HSE06 on r²SCAN geometries predicts that an In atom (neighbours O at 2.13, 2.15, 2.15, 2.24, 2.29 and 2.50 Å; nearest metal Ga at 3.09 Å; 2.07 Å from the defect) at an O vacancy (charge +1; the missing O was bonded to 1 In, 1 Ga and 2 Zn; nearest metals Ga at 2.0 Å, In at 2.1 Å, Zn at 2.7 Å, Zn at 2.8 Å and In at 3.3 Å) in InGaZnO$_{4}$ in a low-density amorphous state at 4.75 g/cm³ (remark: not checked against measurements; a learned potential made the glass; this method's Ga and In couplings were 30 to 70% too small in two measured radicals; the isotropic part lacks core polarization; this form is never the stable one in HSE06) has an isotropic hyperfine parameter a for In-115 of 112 MHz, a ¹¹⁵In hyperfine coupling tensor principal component (smallest in magnitude) of 111 MHz, a middle eigenvalue of the In-115 hyperfine matrix (ordered by magnitude) of 112 MHz and a ¹¹⁵In A-tensor principal value (largest by absolute value) of 115 MHz.